compound	system	theory	remark	result
a-SiO2 (4.1 OH/nm²)	N atom (in C5H15N2Si; bonded to 2 C and Si) of the adsorbed product of the step O-H* + SiMe2(NMe2)2 → O-SiMe(NMe2)2* + CH4, adsorbed at a surface density of 0.69 × 10¹⁴ per cm²	r²SCAN ΔSCF on r²SCAN+rVV10 geometries	its lab check passed, but had no case like this; one small patch, and a learned potential made the glass; the surface is metastable, as it has a lower form; the product may have lower forms	core-level N 1s binding energy (from the vacuum level of the adsorbate-free surface, calibrated to one measured line) 403.93 eV
Rh(111) (clean surface)	N atom (in C2H6NSi; bonded to 2 C and Si) of reacted SiH3(NMe2) (split into C2H6NSi (on Rh) and 3 × H (on Rh)), adsorbed at a surface density of 1.01 × 10¹⁴ per cm²	r²SCAN ΔSCF on r²SCAN+rVV10 geometries	its lab check passed, but had no case like this; other products may be lower	core-level N 1s binding energy (from the Fermi level, calibrated to one measured line) 398.31 eV
AlN(10-10) with one NH2 adsorbed at each top-layer Al site and one H at each top-layer N site	surface N atom (bonded to 3 Al, and to Al of the adsorbate; 1.7 Å below the adsorbate-free surface's top heavy atom) beside the adsorbed product of the step N-H* + AlMe3 → N-AlMe2* + CH4, adsorbed at a surface density of 1.08 × 10¹⁴ per cm²	PBEsol ΔSCF on r²SCAN+rVV10 geometries	its lab check passed, but had no case like this; the product may have lower forms	core-level N 1s binding energy (from the vacuum level of the adsorbate-free surface, calibrated to one measured line) 400.98 eV; core-level N 1s binding-energy shift (relative to the substrate's own line) 0.04 eV
NH2- and NH-covered beta-phase Si3N4(0001) (6.0 and 6.0 per nm², respectively)	surface N atom (bonded to 2 Si, and to Hf of the adsorbate; 1.5 Å below the adsorbate-free surface's top heavy atom) beside the adsorbed product of the step Hf-N-H* + AlCl3 → Hf-N-AlCl2* + HCl (earlier: HfCl4 binds at N-H and loses Cl as HCl, then NH3 replaces the grafted group's Cl with NH2, releasing HCl (three times)), adsorbed at a surface density of 0.67 × 10¹⁴ per cm²	PBEsol ΔSCF on r²SCAN+rVV10 geometries	its lab check passed, but had no case like this; the product may have lower forms	core-level N 1s binding energy (from the vacuum level of the adsorbate-free surface, calibrated to one measured line) 399.67 eV; core-level N 1s binding-energy shift (relative to the substrate's own line) -0.88 eV